Simulation summary

DFT (r2SCAN) run on ScRh4Ga3 (Pmmm), neutral C in an interstitial position, supercell of 32 atoms finished: D(E) averaged from about 0.4 eV below to about 0.4 eV above E_F = 0.315 states/eV per atom
r2SCAN+rVV10 run on MnPtPd2 (P4/mmm), Cr-for-Mn substitution, 1 out of 8 finished: D(E) averaged from about 0.4 eV below to about 0.4 eV above E_F = 0.845 states/eV per atom, degree of spin polarisation around E_F = 1.48 %, M_tot per cell = 37.29 Bohr magnetons, maximum local spin moment = 4.231 Bohr magnetons
r2SCAN+SOC run on HfZrMoRh (P4mm), neutral Hf vacancy, supercell of 32 atoms finished: D(E) averaged from about 0.4 eV below to about 0.4 eV above E_F = 0.769 states/eV per atom
DFT (LDA) run on TiRuPtAl (P4mm) finished: D(E) averaged from about 0.4 eV below to about 0.4 eV above E_F = 0.628 states/eV per atom
DFT-PBEsol run on inverse Heusler Fe2CoGe, Ni-for-Co substitution, 1 out of 8 finished: D(E) averaged from about 0.4 eV below to about 0.4 eV above E_F = 0.645 states/eV per atom, degree of spin polarisation around E_F = -9.51 %, M_tot per cell = 40.59 Bohr magnetons, maximum local spin moment = 2.666 Bohr magnetons
DFT (r2SCAN) run on PdAgO3 (Cmmm), neutral antisite Pd on the Ag sublattice (8-fold site), supercell of 30 atoms (remark: doubtful: the average over energy may be far from the value at the Fermi level itself, and can even change the other way) finished: D(E) averaged from about 0.4 eV below to about 0.4 eV above E_F = 0.398 states/eV per atom
AM05 run on NbRu2RhAl2 (P4mm), Co-for-Ru substitution (14-fold site), 1 out of 8 finished: D(E) averaged from about 0.4 eV below to about 0.4 eV above E_F = 0.561 states/eV per atom
r2SCAN+SOC run on CoNb3S6 (P6322), Zr substituting for Nb (site 1 of 2), 1 in 12 (remark: doubtful: a missing or small moment may come from starting with too little spin, or none) finished: D(E) averaged from about 0.4 eV below to about 0.4 eV above E_F = 0.409 states/eV per atom
DFT (LDA) run on Ti2BN (Cmcm), neutral N vacancy, supercell of 32 atoms finished: D(E) averaged from about 0.4 eV below to about 0.4 eV above E_F = 0.425 states/eV per atom
DFT (r2SCAN) run on ordered Ti2Ge0.5Si0.5 (P4/mcc) finished: D(E) averaged from about 0.4 eV below to about 0.4 eV above E_F = 0.556 states/eV per atom
WC run on Sr2TiPd3As4 (P-4m2), Ba-for-Sr substitution, x_Ba = 25% finished: D(E) averaged from about 0.4 eV below to about 0.4 eV above E_F = 0.503 states/eV per atom
DFT (r2SCAN) run on Fe14CoGe (Cmmm), neutral antisite Co on the Fe sublattice (site 1 of 6), supercell of 32 atoms finished: D(E) averaged from about 0.4 eV below to about 0.4 eV above E_F = 0.518 states/eV per atom, degree of spin polarisation around E_F = -37.85 %, M_tot per cell = 76.47 Bohr magnetons, maximum local spin moment = 2.831 Bohr magnetons
DFT (r2SCAN) run on Ba3Hf2InO9 (P-3m1), Sr-for-Ba substitution (site 1 of 2), 1 out of 6 finished: D(E) averaged from about 0.4 eV below to about 0.4 eV above E_F = 0.733 states/eV per atom
r2SCAN+SOC run on Mg2Pt6B (Fm-3m), Cd-for-Mg substitution, 1 out of 8 finished: D(E) averaged from about 0.4 eV below to about 0.4 eV above E_F = 0.470 states/eV per atom
OFR2 run on Hf5Si3 (P63/mcm) finished: D(E) averaged from about 0.4 eV below to about 0.4 eV above E_F = 0.483 states/eV per atom
MS1 run on AlB2-type yttrium diboride finished: D(E) averaged from about 0.4 eV below to about 0.4 eV above E_F = 0.307 states/eV per atom
DFT (r2SCAN) run on MgTi5Ni6 (C2/m), neutral Ti vacancy (site 2 of 3), supercell of 24 atoms finished: D(E) averaged from about 0.4 eV below to about 0.4 eV above E_F = 0.868 states/eV per atom
DFT-PBEsol run on MoMn2Si (C2/m) finished: D(E) averaged from about 0.4 eV below to about 0.4 eV above E_F = 0.604 states/eV per atom, G_VRH = 126.9 GPa, Young's modulus E in the Hill approximation = 330.5 GPa, Poisson's ratio (Hill) = 0.302, v_L (polycrystal) = 7.354 km/s, isotropic aggregate V_S = 3.917 km/s
DFT-PBEsol run on TiPtCu4 (F-43m), Ta-for-Ti substitution, 1 out of 4 finished: D(E) averaged from about 0.4 eV below to about 0.4 eV above E_F = 0.485 states/eV per atom
hybrid DFT (HSE06) run on ordered Ba0.75Sr0.25 (P-6m2), La-for-Ba substitution (next to 12 Ba), 1 out of 27 finished: D(E) averaged from about 0.4 eV below to about 0.4 eV above E_F = 1.476 states/eV per atom
OFR2 run on chromium aluminium carbide MAX phase finished: D(E) averaged from about 0.4 eV below to about 0.4 eV above E_F = 0.838 states/eV per atom
hybrid DFT (HSE06) run on AgCu2GaS4 (Pmn21), Cd-for-Ga substitution, 1 out of 4 finished: D(E) averaged from about 0.4 eV below to about 0.4 eV above E_F = 0.502 states/eV per atom
r2SCAN+rVV10 run on VWGeSi3 (P4mm), Sb substituting for Ge, 1 in 4 finished: D(E) averaged from about 0.4 eV below to about 0.4 eV above E_F = 0.287 states/eV per atom
AM05 run on SrAg4Zn (P3m1), Y-for-Sr substitution, 1 out of 9 finished: D(E) averaged from about 0.4 eV below to about 0.4 eV above E_F = 0.413 states/eV per atom
DFT-PBEsol run on Hf2Co2Pt2ZnAl (P-4m2), Cu-for-Zn substitution, 1 out of 4 finished: D(E) averaged from about 0.4 eV below to about 0.4 eV above E_F = 0.575 states/eV per atom, degree of spin polarisation around E_F = -6.76 %, maximum local spin moment = 1.054 Bohr magnetons
optPBE-vdW run on Zr3CAs (Cmcm), Si-for-As substitution, 1 out of 6 finished: D(E) averaged from about 0.4 eV below to about 0.4 eV above E_F = 0.481 states/eV per atom
r2SCAN+rVV10 run on LaZnHfAs3 (P21/m), neutral Zn-on-As antisite (next to 1 Hf, 2 La and 3 Zn), 24-atom cell finished: D(E) averaged from about 0.4 eV below to about 0.4 eV above E_F = 0.238 states/eV per atom
SOGGA run on TiW2MoAl12 (Pmm2) finished: D(E) averaged from about 0.4 eV below to about 0.4 eV above E_F = 0.412 states/eV per atom
hybrid DFT (HSE06) run on TiNi3Ge2 (P63/mmc) finished: D(E) averaged from about 0.4 eV below to about 0.4 eV above E_F = 0.477 states/eV per atom
DFT (r2SCAN) run on ordered Ta0.25Nb1.75N (P3m1), O-for-N substitution (site 2 of 4), 1 out of 16 finished: D(E) averaged from about 0.4 eV below to about 0.4 eV above E_F = 0.449 states/eV per atom
HSEsol run on tantalum(IV) selenide (P-6m2), Pt-for-Ta substitution (site 3 of 3), x_Pt = 6.25% (remark: doubtful: the cells may differ in a second way, such as a distortion that only some of them made, so their differences needn't come from the stated change) finished: D(E) averaged from about 0.4 eV below to about 0.4 eV above E_F = 0.391 states/eV per atom
DFT-PBEsol run on Co4CuAl5 (P4/mmm), Sn-for-Al substitution (site 1 of 3), x_Sn = 4% finished: D(E) averaged from about 0.4 eV below to about 0.4 eV above E_F = 0.481 states/eV per atom